Computed values

| crystal | symmetry | case | functional | result |
|---|---|---|---|---|
| monoclinic LuNiC2(110) surface | Cm | treated as non-magnetic | r²SCAN | surface energy γ 1.6 J/m^2 |
| monoclinic FePtSb6 | C2/m | temperature: 300, grain: 50 | Boltzmann equation in the hybrid HSE06 | average fractional linewidth Γ/ω at T = 300 K from the HSE06 phonon BTE 0.31 %; coherence fraction κC/κL at 300 K (HSE06, BTE) 0.49 % |
| trigonal CaBi6S4 | P-3m1 | - | r²SCAN | cell volume per atom 30 Å^3/atom |
| triclinic LuS2 | P-1 | temperature: 300 | Boltzmann equation in PET-MAD, on a structure that the potential relaxed and DFT didn't | κC/(κP + κC) at 300 K (phonon BTE, ML potential) 1.97 %; fractional four-phonon scattering rate Γ4/Γ_tot of heat-carrying phonons at 300 K from the Boltzmann transport equation (BTE) using an ML interatomic potential 5.7 %; thermal-conductivity-weighted median phonon mean free path at 300 K from the BTE with a machine-learning interatomic potential 34.1 nm; lattice thermal conductivity along the a axis at 300 K from the Boltzmann transport equation with a machine learning interatomic potential 4.84 W/m-K; κL along b at 300 K (BTE, MLIP) 4.89 W/m-K; c-axis lattice thermal conductivity at 300 K from the Boltzmann transport equation with a machine-learned potential 3.59 W/m-K |